DFT results

RuAl (ruthenium aluminide) (#221), Zr diffusing by the vacancy mechanism, starting from Zr_Ru + V_Ru, lowest-energy pair with Zr moved to the Al site by PBEsol on r2SCAN geometries (remark: not checked against measurements; the host rearranges differently round the pair and the lone vacancy) => solute-vacancy binding energy (positive if they attract) 0.40 eV